Simulation summary

B1 sodium bromide, at p = 2 GPa by PBEsol => effective mass of electrons 0.30 mₑ
rock-salt rubidium chloride (Fm-3m, No. 225) by PBE => incompressibility 14 GPa; vs expt.: bulk modulus = 15.6 GPa (NaCl structure, 298 K, adiabatic)